Computed values

rhombohedral Bi$_3$InS$_6$ in #160, +1.5% biaxial strain in the (0001) plane | rVV10 | cell volume per atom: 26.2 Å^3/atom
Mg2PdO4 in Cmmm | SevenNet-l3i5 (machine-learned potential) | Voigt–Reuss–Hill shear modulus: 53.13 GPa | E$_{VRH}$: 134.7 GPa | Poisson's ratio ν$_H$ in the Hill approximation: 0.268 | longitudinal sound speed in the polycrystalline material: 6.035 km s⁻¹ | isotropic aggregate V$_S$: 3.398 km s⁻¹ | Debye characteristic temperature from elastic data: 501.7 K
tetragonal TaNbPt$_8$ in #83 | DFT-r2SCAN | cell volume per atom: 15.6 Å^3/atom
CoRh3O8 in R-3m | DFT-r2SCAN | average DOS within approximately ±0.4 eV of the Fermi level: 0.705 states/eV per atom | near-E$_F$ spin polarization: -26.40 % | maximum site-projected spin moment: 0.501 μB
orthorhombic HfTaMo$_4$ in #65 | DFT-PBEsol | average DOS within approximately ±0.2 eV of the Fermi level: 0.512 states/eV per atom | Voigt–Reuss–Hill shear modulus: 107.1 GPa | E$_{VRH}$: 278.2 GPa | free-carrier plasma energy averaged over all directions: 6.580 eV | orientation-averaged ρλ product: 8.740 10⁻¹⁶ Ω m² | Poisson's ratio ν$_H$ in the Hill approximation: 0.298
hexagonal YHfPt$_4$Ge$_2$ in #187 | PET-OMat-S (machine-learned potential) | lowest Γ-point phonon frequency excluding acoustic modes (imaginary reported as negative): 59.25 cm-1
tetragonal TaWCo$_6$ in #123 | DFT (LDA) | theoretical electronic band gap: 0.00 eV
trigonal B$_3$GaN$_4$ in #156 | DFT-r2SCAN | lowest Γ-point phonon frequency excluding acoustic modes (imaginary reported as negative): 177.4 cm-1
Sc2SeI4 in I4/mmm | DFT (LDA) | formation energy: -0.59 eV atom⁻¹
rhombohedral Al$_2$CO in #166 | DFT-HSE06 | theoretical electronic band gap: 1.76 eV
trigonal Ti$_5$S$_2$Se$_6$Te$_2$ in #156 | DFT-HSE06 | theoretical electronic band gap: 0.00 eV
tetragonal Tl$_2$AsBi in #122 | DFT-HSE06 | theoretical electronic band gap: 0.00 eV
tetragonal Ti$_2$Zr$_2$N in #123 | optPBE-vdW | theoretical electronic band gap: 0.00 eV
triclinic CsSnTe$_3$ in #2 | DFT-r2SCAN | conduction-band effective mass: 0.72 m_0
delafossite PdCoO2 in R-3m, -1.2% biaxial strain in the (0001) plane | DFT (LDA) | cell volume per atom: 9.7 Å^3/atom
tetragonal LuRuIn$_5$ in #123, on the lattice of LaRuIn5 | LDA+SOC | average DOS within approximately ±0.2 eV of the Fermi level: 0.464 states/eV per atom
tetragonal Ca$_2$BeN$_2$ in #139, on the lattice of Sr2BeN2 | DFT-r2SCAN | lowest Γ-point phonon frequency excluding acoustic modes (imaginary reported as negative): 98.25 cm-1
triclinic HfSnPtSe$_3$S$_3$ in #1 | rVV10 | cell volume per atom: 24.2 Å^3/atom
orthorhombic SrCaMgPSb in #36 | DD-r2SCANH | theoretical electronic band gap: 1.84 eV
orthorhombic MoWO$_6$ in #35 | DFT-PBEsol (remark: doubtful: the cell and its end members may not have kept one structure) | energy relative to the composition-weighted average of WO$_3$ and MoO$_3$ in their P$\bar{4}$21m forms: 3.530 meV per atom
trigonal NbMo$_2$Se$_2$Te$_4$ in #156 | r2SCAN+rVV10 | average DOS within approximately ±0.2 eV of the Fermi level: 0.494 states/eV per atom
tetragonal Cs$_2$HfBr$_5$I in #107, -1% uniaxial strain along [110] | DFT-PBEsol | lowest Γ-point phonon frequency excluding acoustic modes (imaginary reported as negative): 20.63 cm-1 | direction-averaged optical dielectric constant: 3.669 | static refractive index n(0) averaged over directions: 1.915
rhombohedral Cs$_2$SeN$_2$ in #166 | WC | harmonic mean of the directional hole effective masses: 1.478 m_0
triclinic Cu$_2$HgBrCl$_2$I in #1, +0.8% biaxial strain in the (001) plane | DFT-r2SCAN | lowest Γ-point phonon frequency excluding acoustic modes (imaginary reported as negative): 27.41 cm-1